Computed values

Crystal & Symmetry & Case & Theory & Mean Sn–neighbor distance (6 nearest neighbors) [Å] & Mean Sb–neighbor distance (6 nearest neighbors) [Å] \\
\hline
Au$_3$CuSn$_2$Sb$_2$ & P2/m & (1+1) SL & DFT (r2SCAN) & 2.858 & 2.861 \\